{"compound": "F₄La₂Se", "space_group": "R3̄m", "method": "r2SCAN-L", "volume dependence of ¹⁹F nuclear shielding, Δσ/(ΔV/V) [ppm per %]": -0.13, "max. ¹⁹F chemical shielding span (σ33 − σ11) [ppm]": 136}
{"compound": "F₆MgPt", "space_group": "R3̄", "method": "r2SCAN-L", "volume dependence of ¹⁹F nuclear shielding, Δσ/(ΔV/V) [ppm per %]": 0.93, "max. ¹⁹F chemical shielding span (σ33 − σ11) [ppm]": 203}